First-principles data

With r2SCAN+rVV10, we obtain for RbAg4Cl7 in Immm an electric field gradient V_zz at Rb of -0.91 ×10²¹ V/m², a Rb-site field-gradient asymmetry parameter of 0.18, a modulus of the rubidium nuclear quadrupole coupling e²Qq/h of 2.95 MHz and a max. NQR freq. (Rb) of 1.48 MHz.
Calculations on RhPtZnIn in Pmmm, No. 47 with r2SCAN yield a V/N of 15.4 Å^3/atom.
With r2SCAN, we obtain for Zr₄Al₁₁Ge in Pmmm, No. 47 (remark: metallic, and in good metals electrons carry most of the heat) a κ_el at 300 K from the Wiedemann–Franz relation of 40 W/(m·K), a Pugh's ratio B/G of 1.31, a v_l of 7.08 km s⁻¹, a transverse sound velocity of 4.35 km s⁻¹, an average elastic wave velocity v_m of 4.80 km s⁻¹, a Debye temperature (Θ_D) of 554 K and an amorphous limit of the lattice thermal conductivity of 1.3 W/(m·K).
With r2SCAN, we obtain for Rb₂Ca(CO₃)₂ in R3̄m, No. 166 an average volume of rubidium atoms by Bader partitioning of 23.6 Å³, an average volume of calcium atoms by Bader partitioning of 11.9 Å³, an average volume of carbon atoms by Bader partitioning of 3.4 Å³ and an average volume of oxygen atoms by Bader partitioning of 15.9 Å³.
With r2SCAN, we obtain for Ge3SiO8 in P3221 an electron density-of-states effective mass of 0.47 m_0, a N_c at 300 K of 8e+18 per cm³, a CB1–CB2 separation of 1.50 eV, an effective mass (holes) of 14 m_0, a m_h* (DOS) of 16 m_0 and a N_v at 300 K of 1.5e+21 per cm³.
With r2SCAN+rVV10, we obtain for C₁₂H₂₄Cl₂CuMn₂N₄O₈ in P1̄, No. 2 a m_h* (∥ a) of 10 m_0.
Calculations on Li₄CaIn₈ in I4/mmm, No. 139 with r2SCAN yield a reflectance at 450 nm of 73 %, a reflectance at 550 nm of 71 %, a reflectance at 633 nm of 72 % and a reflectance at 650 nm of 72 %.
With r2SCAN+rVV10, we obtain for Ba5PtAs2O in Cmc21 a ΔE_hull of 52 meV per atom, a cohesive energy per atom of 4.46 eV per atom, a mass density of 6.01 g/cm3 and a formation enthalpy with spin-orbit coupling of -1.523 eV per atom.
Calculations on LaSc₅Sb₆ in C2/m, No. 12 with r2SCAN+rVV10 yield an occupied Sb 5s band centre relative to E_F of -9.16 eV, a Sb 5p orbital occupancy per atom of 4.0 and an occupied Sb 5p band centre relative to E_F of -2.35 eV.
With r2SCAN, we obtain for In3GaSn2 in Cmmm a real relative permittivity (n² − k²) at 633 nm of -33 and an imaginary part of the relative permittivity at 633 nm of 29.
Calculations on C₁₆H₁₄N₂O₄Pb in C2/c, No. 15 with HSE06 yield a calculated energy band gap of 3.25 eV.
With r2SCAN+U, we obtain for Ca2CuO2Cl2 in I4/mmm an electric field gradient V_zz at Cl of -0.46 ×10²¹ V/m², a Cl-site field-gradient asymmetry parameter of 0.00, a modulus of the chlorine nuclear quadrupole coupling e²Qq/h of 0.903 MHz and a max. NQR freq. (Cl) of 0.452 MHz.